Simulation summary

Q: What does r2SCAN give for Au₂InSb (#187)?
A: The phonon-limited resistivity at 300 K along the most conductive direction (r2SCAN) is 14.41 μΩ·cm, the resistivity ratio of the least conductive to the most conductive direction at the r2SCAN level is 1.49, the r2SCAN electron-phonon resistivity at 77 K in the Ziman approximation is 3.66 μΩ·cm, the r2SCAN phonon-limited TCR at 300 K is 0.340 % per K, the Drude relaxation time at 300 K (r2SCAN) is 7.6 fs and the Drude plasma frequency calculated with r2SCAN is 6.32 eV.

Task: estimate the r2SCAN result for Tm₄HfN₅ (#87).
Answer: phonon-limited resistivity at 300 K along the most conductive direction (r2SCAN) 16.49 μΩ·cm

Task: estimate the r2SCAN result for LiHf₃AlC₄ (#160).
Answer: phonon-limited resistivity at 300 K along the most conductive direction (r2SCAN) 48.89 μΩ·cm, resistivity ratio of the least conductive to the most conductive direction at the r2SCAN level 2.32, r2SCAN electron-phonon resistivity at 77 K in the Ziman approximation 4.86 μΩ·cm, phonon-limited temperature coefficient of resistivity α (300 K) 0.483 % per K, Drude relaxation time at 300 K (r2SCAN) 14.7 fs and Drude plasma frequency calculated with r2SCAN 2.35 eV

Q: What does r2SCAN give for NiCuBe₂ (#225)?
A: The phonon-limited resistivity at 300 K along the most conductive direction (r2SCAN) is 5.26 μΩ·cm, the resistivity ratio of the least conductive to the most conductive direction at the r2SCAN level is 1.00, the r2SCAN electron-phonon resistivity at 77 K in the Ziman approximation is 0.59 μΩ·cm, the r2SCAN phonon-limited TCR at 300 K is 0.412 % per K, the Drude relaxation time at 300 K (r2SCAN) is 12.7 fs and the Drude plasma frequency calculated with r2SCAN is 8.56 eV.

Q: What does r2SCAN give for ScZr4B4C3 (P-3m1)?
A: The phonon-limited resistivity at 300 K along the most conductive direction (r2SCAN) is 13.01 μΩ·cm, the resistivity ratio of the least conductive to the most conductive direction at the r2SCAN level is 1.63, the r2SCAN electron-phonon resistivity at 77 K in the Ziman approximation is 0.62 μΩ·cm, the phonon-limited temperature coefficient of resistivity α (300 K) is 0.527 % per K, the Drude relaxation time at 300 K (r2SCAN) is 29.4 fs and the Drude plasma frequency calculated with r2SCAN is 3.34 eV.

Q: What does r2SCAN give for L12 MgAl₃?
A: The phonon-limited resistivity at 300 K along the most conductive direction (r2SCAN) is 3.93 μΩ·cm, the resistivity ratio of the least conductive to the most conductive direction at the r2SCAN level is 1.00, the r2SCAN electron-phonon resistivity at 77 K in the Ziman approximation is 0.39 μΩ·cm, the r2SCAN phonon-limited TCR at 300 K is 0.392 % per K, the Drude relaxation time at 300 K (r2SCAN) is 13.2 fs and the Drude plasma frequency calculated with r2SCAN is 9.69 eV.

Task: estimate the r2SCAN result for NiAs-type PtSb.
Answer: phonon-limited resistivity at 300 K along the most conductive direction (r2SCAN) 17.15 μΩ·cm, resistivity ratio of the least conductive to the most conductive direction at the r2SCAN level 1.23, resistivity due to phonon scattering at 77 K, calculated with Ziman's formula 3.98 μΩ·cm, r2SCAN phonon-limited TCR at 300 K 0.342 % per K, Drude relaxation time at 300 K (r2SCAN) 6.3 fs and Drude plasma frequency calculated with r2SCAN 6.51 eV

Task: estimate the r2SCAN result for CaYAlSi2 (Pnma).
Answer: phonon-limited resistivity at 300 K along the most conductive direction (r2SCAN) 25.36 μΩ·cm, resistivity ratio of the least conductive to the most conductive direction at the r2SCAN level 1.43, r2SCAN electron-phonon resistivity at 77 K in the Ziman approximation 2.87 μΩ·cm, r2SCAN phonon-limited TCR at 300 K 0.394 % per K, Drude relaxation time at 300 K (r2SCAN) 20.2 fs and Drude plasma frequency calculated with r2SCAN 2.89 eV

Task: estimate the r2SCAN result for Ni3Be2Si2 (R3m).
Answer: phonon-limited resistivity at 300 K along the most conductive direction (r2SCAN) 7.49 μΩ·cm, resistivity ratio of the least conductive to the most conductive direction at the r2SCAN level 1.53, r2SCAN electron-phonon resistivity at 77 K in the Ziman approximation 0.70 μΩ·cm, phonon-limited temperature coefficient of resistivity α (300 K) 0.423 % per K, Drude relaxation time at 300 K (r2SCAN) 16.9 fs and Drude plasma frequency calculated with r2SCAN 5.84 eV

Task: estimate the r2SCAN result for Sc5ZrN6 (C2/m).
Answer: phonon-limited resistivity at 300 K along the most conductive direction (r2SCAN) 11.17 μΩ·cm, resistivity ratio of the least conductive to the most conductive direction at the r2SCAN level 1.05, r2SCAN electron-phonon resistivity at 77 K in the Ziman approximation 0.31 μΩ·cm, phonon-limited temperature coefficient of resistivity α (300 K) 0.546 % per K, Drude relaxation time at 300 K (r2SCAN) 23.0 fs and Drude plasma frequency calculated with r2SCAN 4.31 eV

Task: estimate the r2SCAN result for Hf₃Be₄C₅ (#166).
Answer: phonon-limited resistivity at 300 K along the most conductive direction (r2SCAN) 11.80 μΩ·cm, resistivity ratio of the least conductive to the most conductive direction at the r2SCAN level 2.64, r2SCAN electron-phonon resistivity at 77 K in the Ziman approximation 0.96 μΩ·cm, phonon-limited temperature coefficient of resistivity α (300 K) 0.537 % per K, Drude relaxation time at 300 K (r2SCAN) 27.9 fs and Drude plasma frequency calculated with r2SCAN 3.43 eV

Task: estimate the r2SCAN result for Y6MgNi2 (Immm).
Answer: phonon-limited resistivity at 300 K along the most conductive direction (r2SCAN) 279.64 μΩ·cm

Q: What does r2SCAN give for Pd₃PtHg₄ (#139)?
A: The phonon-limited resistivity at 300 K along the most conductive direction (r2SCAN) is 3.23 μΩ·cm, the resistivity ratio of the least conductive to the most conductive direction at the r2SCAN level is 2.14, the resistivity due to phonon scattering at 77 K, calculated with Ziman's formula is 1.08 μΩ·cm, the r2SCAN phonon-limited TCR at 300 K is 0.342 % per K, the Drude relaxation time at 300 K (r2SCAN) is 26.5 fs and the Drude plasma frequency calculated with r2SCAN is 6.07 eV.

Q: What does r2SCAN give for Hf₄Ni₃CuSn₄ (#215)?
A: The phonon-limited resistivity at 300 K along the most conductive direction (r2SCAN) is 22.85 μΩ·cm, the resistivity ratio of the least conductive to the most conductive direction at the r2SCAN level is 1.00, the r2SCAN electron-phonon resistivity at 77 K in the Ziman approximation is 3.31 μΩ·cm, the r2SCAN phonon-limited TCR at 300 K is 0.366 % per K, the Drude relaxation time at 300 K (r2SCAN) is 26.1 fs and the Drude plasma frequency calculated with r2SCAN is 2.87 eV.

Task: estimate the r2SCAN result for Pt₂HgCd (#139).
Answer: phonon-limited resistivity at 300 K along the most conductive direction (r2SCAN) 3.18 μΩ·cm, resistivity ratio of the least conductive to the most conductive direction at the r2SCAN level 1.97, resistivity due to phonon scattering at 77 K, calculated with Ziman's formula 1.03 μΩ·cm, r2SCAN phonon-limited TCR at 300 K 0.342 % per K, Drude relaxation time at 300 K (r2SCAN) 21.7 fs and Drude plasma frequency calculated with r2SCAN 6.90 eV

Task: estimate the r2SCAN result for Hf₂GeSiTe₂ (#49).
Answer: phonon-limited resistivity at 300 K along the most conductive direction (r2SCAN) 11.62 μΩ·cm, resistivity ratio of the least conductive to the most conductive direction at the r2SCAN level 17.26, r2SCAN electron-phonon resistivity at 77 K in the Ziman approximation 2.20 μΩ·cm, r2SCAN phonon-limited TCR at 300 K 0.382 % per K, Drude relaxation time at 300 K (r2SCAN) 21.9 fs and Drude plasma frequency calculated with r2SCAN 3.60 eV